Computed values

single Ru adatom on Co(0001) with both in-plane lattice constants reduced by 1.5% by RPBE -> minimum adatom–Co distance in the ground-state adsorption geometry 2.36 Å, z<sub>ad</sub> − z<sub>top</sub>(clean) at the lowest-energy site 1.86 Å, QTAIM (Bader) charge at the minimum-energy site -0.09 e, absolute Hirshfeld spin moment of the adatom at its most stable site 2.08 Bohr magnetons, energy cost of moving from the fcc to the hcp hollow -0.067 eV